DFT results

GeIn$_{2}$S$_{4}$ (Pnma) by HSE06 + spin-orbit coupling -> Seebeck tensor component S$_{aa}$ at 900 K without doping -770 uV/K, Seebeck coefficient along b at zero doping and T = 900 K -213 uV/K, c-axis Seebeck coefficient α$_{c}$ (undoped, T = 900 K) -632 uV/K
Ba$_{4}$BiOP (I4mm) by r²SCAN + spin-orbit coupling (remark: The undoped crystal's own electrons and holes change the coefficient by 10 μV/K or more up to 10¹⁸ per cm³ at 600 K and up to 10¹⁹ at 900 K, and the second set's often at heavier doping and lower temperature too. Those values hang on the gap, and on giving electrons and holes the same relaxation time. r2SCAN usually makes a gap too narrow. HSE06 gives these bands a gap of 0.69 eV) -> Seebeck tensor component S$_{aa}$ at room temperature without doping -27 uV/K, Seebeck tensor component S$_{aa}$ at 600 K without doping -32 uV/K, Seebeck tensor component S$_{aa}$ at 900 K without doping -44 uV/K, c-axis Seebeck coefficient α$_{c}$ (undoped, T = 300 K) -238 uV/K, c-axis Seebeck coefficient α$_{c}$ (undoped, T = 600 K) -194 uV/K, c-axis Seebeck coefficient α$_{c}$ (undoped, T = 900 K) -155 uV/K